Computed values

the gas-phase abstraction Pt(MeCp)(CH3)3 + CF3 → Pt(MeCp)(CH2)(CH3)2 + CHF3
functional: ωB97X-D3(BJ)
Pt Hirshfeld charge (first product): 0.49 e
d(C–H) of the new bond in the second product: 1.10 angstrom
C–H Mayer bond order in the second product (new bond): 0.99
Hirshfeld charge on C in the second product: 0.21 e